First-principles data

Compound  Space group  System  Functional  Result
Cd$_{3}$PbTe$_{4}$  P$\bar{4}$3m, #215  -  PBEsol+D3(BJ)  cell volume per atom 36.0 Å^3/atom
HfZr$_{2}$S$_{3}$Te$_{3}$  Cm, #8  at 3 GPa  r²SCAN+D3(BJ)  density of states within about 0.2 eV of the Fermi energy 0.156 states/eV per atom